The (001) face of BaV3O8 in P21/m, #11 (on: anion) was studied in r2SCAN, where its anion-site hydrogen adsorption energy ΔE_ads equals -0.35 eV.
Within r2SCAN, the (0001) surface of Ba5Nb4O15 in P-3m1 is found to have an anion-site hydrogen adsorption energy ΔE_ads of 0.44 eV.
Within r²SCAN+U, the (001) face of Rb2Ti2O5 (rubidium dititanate) in C2/m, #12 is found to have an anion-site hydrogen adsorption energy ΔE_ads of 0.81 eV.
Within r²SCAN+U, the (011) face of Ca2NiTeO6 in P21/c, #14 is found to have an anion-site hydrogen adsorption energy ΔE_ads of -0.43 eV.
The (100) face of SnV4O12 in C2, #5 was studied in r²SCAN+U, where its anion-site hydrogen adsorption energy ΔE_ads equals -0.41 eV.
Within r²SCAN+U, the (110) face of HfV2O6 in Pbcn, #60 (on: anion) is found to have an anion-site hydrogen adsorption energy ΔE_ads of -0.97 eV.
The (10-14) face of La2ZnNiO6 in R-3, #148 (on: anion, u: Ni 0) was studied in r²SCAN+U with 0 eV on Ni, where its anion-site hydrogen adsorption energy ΔE_ads equals -2.18 eV.
The (012) surface of Cr8O21 in P-1 was studied in r2SCAN, where its anion-site hydrogen adsorption energy ΔE_ads equals -0.92 eV.
The (0001) face of CoAs2O6 in P-31m, #162 was studied in r²SCAN+U, where its anion-site hydrogen adsorption energy ΔE_ads equals 0.13 eV.
Within r²SCAN+U, the (100) face of AlVO3 in R-3, #148 is found to have an anion-site hydrogen adsorption energy ΔE_ads of -0.19 eV.
The (201) surface of La4Ti5Si4O22 in C2/m was studied in r²SCAN+U, where its anion-site hydrogen adsorption energy ΔE_ads equals -0.08 eV.
The (01-12) face of Mo2O3 (molybdenum(III) oxide) in R-3c, #167 (on: anion) was studied in r²SCAN+U, where its anion-site hydrogen adsorption energy ΔE_ads equals 0.07 eV.